Calculated properties

Th2N2BrCl (P21/m), periodic 2/2 multilayer
functional: DFT (r2SCAN)
mean electron mass: 0.71 electron masses

Zn2Cd2S2TeSe (Fmm2), periodic 1/1 multilayer
functional: DFT (PBE)
mean electron mass: 0.09 electron masses